Crystal & Space group & System & Functional & Calculated band gap [eV] \\
\hline
AgZnTe2 & I-42d & -1.5% uniaxial strain along [110] & HSE06 & 0.00 \\